{"compound": "manganese at the Σ13 (320) symmetric tilt boundary about the [001] axis in fcc copper", "system": "taking the place of copper atoms, 1.45 solute atoms per square nanometre", "method": "LDA + Landauer transport", "remark": "the same calculation in r2SCAN missed its lab check on pure metals' clean boundaries; what a magnetic solute adds depends strongly on the functional; may not be converged", "specific resistance, ↑ spin channel only [fΩ m²]": 0.253, "RA_↓ [fΩ m²]": 0.489}
{"compound": "CsCl-type RuAl Σ3 (112)[1-10] symmetric tilt boundary with Co replacing Al", "system": "solute coverage 4.59 atoms/nm²", "method": "PBEsol + Landauer transport", "remark": "the same calculation in r2SCAN missed its lab check on pure metals' clean boundaries; what a magnetic solute adds depends strongly on the functional; may not be converged", "specific resistance, ↑ spin channel only [fΩ m²]": 1.94, "RA_↓ [fΩ m²]": 4.25}
{"compound": "Mn at the symmetric tilt GB in hcp Ru with boundary plane (10-11) and tilt axis [1-210]", "system": "taking the place of ruthenium atoms, 2.53 solute atoms per square nanometre", "method": "r²SCAN + Landauer transport", "remark": "this method missed its lab check on pure metals' clean boundaries; the functionals differ widely on the added resistance; what a magnetic solute adds depends strongly on the functional; the functionals differ on the solute's moment; may not be converged", "specific resistance, ↑ spin channel only [fΩ m²]": 0.775, "RA_↓ [fΩ m²]": 0.988}
{"compound": "Mn at the Σ3 (112)[1-10] symmetric tilt grain boundary (coherent twin) in bcc Mo", "system": "substituting for Mo, 2.74 solute atoms per nm²", "method": "r²SCAN + Landauer transport", "remark": "this method missed its lab check on pure metals' clean boundaries; the functionals differ widely on the added resistance; what a magnetic solute adds depends strongly on the functional; the functionals differ on the solute's moment; may not be converged", "specific resistance, ↑ spin channel only [fΩ m²]": 1.56, "RA_↓ [fΩ m²]": 1.51}
{"compound": "Co impurity in a Σ7 [-111](321) symmetric tilt boundary of FCC Rh", "system": "taking the place of rhodium atoms, 3.7 solute atoms per square nanometre", "method": "LDA + Landauer transport", "remark": "the same calculation in r2SCAN missed its lab check on pure metals' clean boundaries; what a magnetic solute adds depends strongly on the functional; may not be converged", "specific resistance, ↑ spin channel only [fΩ m²]": 0.891, "RA_↓ [fΩ m²]": 1.01}